Computed values

Q: What does r2SCAN give for monoclinic In₂GaAlSb₄ (Cm)?
A: The ρ_calc is 5.265 g/cm3, the mean nearest-neighbor separation is 2.708 Å, the lattice constant a is 14.89 Å, the cell parameter along the b axis is 4.489 Å, the lattice parameter c is 7.795 Å and the conventional unit-cell parameter β is 99.93 °.

Q: What does r2SCAN give for Ni2CoPtAl4 (P4/mmm)?
A: The ρ_calc is 8.104 g/cm3, the mean nearest-neighbor separation is 2.496 Å, the lattice constant a is 2.857 Å, the lattice parameter c is 12.03 Å and the mean Ni-site bond distance (CN = 14) is 2.663 Å.

Task: estimate the PBE result for trigonal Sn₂CGe (P3m1).
Answer: ρ_calc 5.917 g/cm3, mean nearest-neighbor separation 2.345 Å, lattice constant a 3.945 Å, lattice parameter c 6.706 Å and mean distance between the Sn site and its first-shell neighbors 2.325 Å

Task: estimate the r2SCAN result for tetragonal Ta₃Si₅C₈ (P-4).
Answer: ρ_calc 6.866 g/cm3, mean nearest-neighbor separation 1.931 Å, lattice constant a 4.585 Å, lattice parameter c 8.967 Å and mean Ta-site bond distance (CN = 4) 2.083 Å

Q: What does PBEsol give for pyrochlore Y₂Mn₂O₇ (-0.75% biaxial strain in the (001) plane)?
A: The ρ_calc is 5.599 g/cm3, the mean nearest-neighbor separation is 1.961 Å, the minimum distance from Y to its nearest neighbors is 2.127 Å, the longest center-to-vertex distance in the Y coordination polyhedron is 2.127 Å and the strain perpendicular to the (001) plane is 0.594 %.

Task: estimate the PBE result for hexagonal PtSi (P6₃/mmc).
Answer: ρ_calc 11.49 g/cm3, mean nearest-neighbor separation 2.537 Å, lattice constant a 3.739 Å, lattice parameter c 5.329 Å and minimum nearest-neighbour distance for Pt 2.537 Å
As measured, PtSi (MnP type, Pnma) has a density of 12.394 g/cm³ (X-ray density).

Q: What does PBEsol give for trigonal MnPtNi (P3m1) (remark: not the ground state)?
A: The ρ_calc is 13.06 g/cm3, the mean nearest-neighbor separation is 2.513 Å, the lattice constant a is 2.709 Å, the lattice parameter c is 6.176 Å and the mean Mn-site bond distance (CN = 12) is 2.629 Å.

Task: estimate the PBEsol result for spinel Co₂AlO₄.
Answer: ρ_calc 5.134 g/cm3, mean nearest-neighbor separation 1.851 Å, lattice constant a 8.145 Å and mean Co-site bond distance (CN = 6) 2.026 Å

Task: estimate the PBEsol result for AgPO2 (P4mm) (at 1.5 GPa).
Answer: ρ_calc 6.024 g/cm3, mean nearest-neighbor separation 1.927 Å and mean P-site bond distance (CN = 4) 1.744 Å

Q: What does PBEsol give for monoclinic HfGe₃O₈ (C2/m)?
A: The ρ_calc is 7.151 g/cm3, the mean nearest-neighbor separation is 1.913 Å, the lattice constant a is 8.986 Å, the cell parameter along the b axis is 5.986 Å, the lattice parameter c is 4.529 Å and the conventional unit-cell parameter β is 91.03 °.

Q: What does r2SCAN give for trigonal WSiC₂ (P3m1)?
A: The ρ_calc is 8.490 g/cm3, the mean nearest-neighbor separation is 1.939 Å, the lattice constant a is 3.108 Å, the lattice parameter c is 16.55 Å and the mean W-site bond distance (CN = 4) is 2.040 Å.

Task: estimate the rev-vdW-DF2 result for Mn2SbCl (P4mm).
Answer: ρ_calc 4.952 g/cm3, mean nearest-neighbor separation 2.481 Å, lattice constant a 3.933 Å, lattice parameter c 5.791 Å and mean Sb-site bond distance (CN = 4) 2.649 Å

Q: What does PBEsol give for Zr4CBi4 (I4/mmm)?
A: The ρ_calc is 7.109 g/cm3, the mean nearest-neighbor separation is 2.681 Å, the lattice constant a is 4.576 Å, the lattice parameter c is 27.06 Å and the mean distance between the Bi site and its first-shell neighbors is 3.080 Å.

Q: What does PBEsol give for cubic Li₂TlBiCl₆ (Fm-3m)?
A: The ρ_calc is 3.032 g/cm3, the mean nearest-neighbor separation is 2.958 Å, the lattice constant a is 11.19 Å and the mean Li-site bond distance (CN = 12) is 3.959 Å.

Q: What does PBEsol give for orthorhombic Ti₂N₂O (Cmc2₁)?
A: The ρ_calc is 2.853 g/cm3, the mean nearest-neighbor separation is 1.843 Å, the lattice constant a is 10.02 Å, the cell parameter along the b axis is 5.981 Å, the lattice parameter c is 5.427 Å and the mean Ti-site bond distance (CN = 4) is 1.879 Å.

Task: estimate the PBE+D3(BJ) result for CaSnF4 (P4/nmm).
Answer: ρ_calc 4.294 g/cm3, mean nearest-neighbor separation 2.238 Å, lattice constant a 4.282 Å, lattice parameter c 9.901 Å and mean Sn-site bond distance (CN = 5) 2.223 Å

Task: estimate the PBEsol result for Ag2PtZn (P4/mmm).
Answer: ρ_calc 12.75 g/cm3, mean nearest-neighbor separation 2.721 Å, lattice constant a 3.295 Å, lattice parameter c 5.712 Å and mean Ag-site bond distance (CN = 10) 2.758 Å

Q: What does r2SCAN give for hexagonal NaPt₃Al (P6/mmm)?
A: The ρ_calc is 12.33 g/cm3, the mean nearest-neighbor separation is 2.604 Å, the lattice constant a is 5.459 Å, the lattice parameter c is 6.627 Å and the mean Al-site bond distance (CN = 6) is 2.477 Å.

Q: What does PBE+D3(BJ) give for hexagonal TaSTe (P-6m2)?
A: The ρ_calc is 8.788 g/cm3, the mean nearest-neighbor separation is 2.639 Å, the lattice constant a is 3.375 Å, the lattice parameter c is 13.05 Å and the mean Ta-site bond distance (CN = 6) is 2.639 Å.

Q: What does PBE give for tetragonal Mg₄GeSiO₈ (I-4)?
A: The ρ_calc is 3.196 g/cm3, the mean nearest-neighbor separation is 1.792 Å, the lattice constant a is 7.122 Å, the lattice parameter c is 6.678 Å and the mean Mg-site bond distance (CN = 4) is 1.994 Å.

Q: What does PBE give for tetragonal CuPdSn (I4/mmm)?
A: The ρ_calc is 9.295 g/cm3, the mean nearest-neighbor separation is 2.684 Å, the lattice constant a is 3.878 Å, the lattice parameter c is 13.72 Å and the mean Pd-site bond distance (CN = 9) is 2.720 Å.

Q: What does r2SCAN give for orthorhombic CaTeO₄ (Cmcm)?
A: The ρ_calc is 4.200 g/cm3, the mean nearest-neighbor separation is 1.900 Å, the lattice constant a is 7.448 Å, the cell parameter along the b axis is 6.717 Å, the lattice parameter c is 7.323 Å and the mean Te-site bond distance (CN = 4) is 1.817 Å.

Task: estimate the PBE result for cubic Cr₆SiAs (Pm-3) (remark: doubtful).
Answer: ρ_calc 7.338 g/cm3, mean nearest-neighbor separation 2.312 Å, lattice constant a 4.545 Å and mean Cr-site bond distance (CN = 14) 2.641 Å

Q: What does PBEsol give for tetragonal Hf₃NbS₈ (I-42m)?
A: The ρ_calc is 6.247 g/cm3, the mean nearest-neighbor separation is 2.454 Å, the lattice constant a is 6.101 Å, the lattice parameter c is 12.64 Å and the mean Nb-site bond distance (CN = 4) is 2.362 Å.

Q: What does PBEsol give for tetragonal Pb₂TiTaO₆ (I4/m)?
A: The ρ_calc is 9.710 g/cm3, the mean nearest-neighbor separation is 2.132 Å, the lattice constant a is 5.621 Å, the lattice parameter c is 8.002 Å and the mean Pb-site bond distance (CN = 8) is 2.748 Å.

Q: What does PBE give for MgZn2O3 (P3m1) (P3m1 order with 17% unlike pairs)?
A: The ρ_calc is 4.559 g/cm3, the mean nearest-neighbor separation is 1.998 Å, the lattice constant a is 3.294 Å and the lattice parameter c is 15.74 Å.

Q: What does r2SCAN give for orthorhombic Ca₃SiS (Imma)?
A: The ρ_calc is 2.113 g/cm3, the mean nearest-neighbor separation is 2.773 Å, the lattice constant a is 7.269 Å, the cell parameter along the b axis is 10.74 Å, the lattice parameter c is 7.261 Å and the mean S-site bond distance (CN = 6) is 2.747 Å.

Task: estimate the PBEsol result for tetragonal CaZnO₂ (P-4m2).
Answer: ρ_calc 4.421 g/cm3, mean nearest-neighbor separation 2.061 Å, lattice constant a 3.819 Å, lattice parameter c 3.539 Å and mean Ca-site bond distance (CN = 4) 2.243 Å

Task: estimate the PBEsol result for monoclinic Al₄SeS₃ (Pm).
Answer: ρ_calc 2.502 g/cm3, mean nearest-neighbor separation 2.319 Å, lattice constant a 5.494 Å, cell parameter along the b axis 3.649 Å, lattice parameter c 9.370 Å and conventional unit-cell parameter β 90.70 °

Task: estimate the PBEsol result for rhombohedral BiVAl₂O₆ (R3).
Answer: ρ_calc 6.599 g/cm3, mean nearest-neighbor separation 1.941 Å, lattice constant a 5.173 Å, lattice parameter c 13.35 Å and mean V-site bond distance (CN = 6) 2.054 Å

Q: What does PBE give for orthorhombic Ga₃P₂As (C222₁)?
A: The ρ_calc is 4.403 g/cm3, the mean nearest-neighbor separation is 2.402 Å, the lattice constant a is 5.585 Å, the cell parameter along the b axis is 16.74 Å and the lattice parameter c is 5.583 Å.

Q: What does PBE+D3(BJ) give for Ba2PbSnCl8 (P4mm)?
A: The ρ_calc is 4.293 g/cm3, the mean nearest-neighbor separation is 2.848 Å, the lattice constant a is 5.419 Å, the lattice parameter c is 11.65 Å and the mean distance between the Cl site and its first-shell neighbors is 2.943 Å.